Computed values

When O interstitial in low-density amorphous InGaZnO₄ (5.53 g/cm³) (where the defect of charge 0 is a peroxide species, first O coordinated to Ga at 1.94 Å and In at 2.19 Å, second to Ga at 2.02 Å and In at 2.14 Å, EF at the bottom of the conduction band, with respect to 1/2 O₂) is calculated with DFT-r2SCAN (remark: a learned potential made the glass; not checked against measurements, and a related check on crystals missed; one site in one model), the formation energy (charge 0) is 0.71 eV and the formation energy (charge -2) is -1.22 eV.

We ran r2SCAN + T-matrix and Boltzmann transport on Ta on Al's site in AlSb in F-43m (neutral, 2 unpaired electrons, 1e20 defects/cm³) (remark: this method missed its lab check; leaves out scattering by the defect's spin or reorientation) and found that its lattice thermal conductivity at 300 K (with only the defect's mass change) is 26.5 W/(m K) and its lattice thermal conductivity at 300 K (with only the defect's force-constant change) is 37.3 W/(m K).

We ran DFT-HSE06 on oxygen vacancy near the a-HfO₂/a-In₂O₃ interface (layer: amorphous In₂O₃, distance from interface 1: 5.0 Å, bonded atoms: 4 In) (remark: one site in one model) and found that its net spin moment (charge state 0) is 0.00 μB and its shortest distance across the vacancy, In-In (charge state 0) is 3.05 Å.

We ran HSE06 ΔSCF on r2SCAN+rVV10 geometries on a surface Zr atom (bonded to 6 O, and to N of the adsorbate; 1.5 Å below the adsorbate-free surface's top heavy atom) beside intact adsorbed SiH(NMe2)3 on hydroxylated m-ZrO₂(1̄11) at a bridging OH coverage of 4.5 nm⁻² (adsorbed at an areal density of 0.75/nm²) (remark: its lab check passed, but had no case like this; a bond of the surface opens; less sure for a transition metal in a compound) and found that its core-level Zr 3d5/2 binding-energy shift (relative to the substrate's own line) is -0.18 eV.